| compound | case | functional | remark | shortest bond from adsorbate H to surface Ru [Å] | largest change in Si-H bond length on adsorption [Å] | largest change in Si-N bond length on adsorption [Å] |
|---|---|---|---|---|---|---|
| trisilylamine adsorbed on Ru(0001), with a quarter layer of O in hcp hollows (2×2) | coverage 0.99 per nm², intact | r2SCAN+rVV10 | at best metastable, as a reacted form is lower in r2SCAN+rVV10 | 1.81 | 0.083 | 0.043 |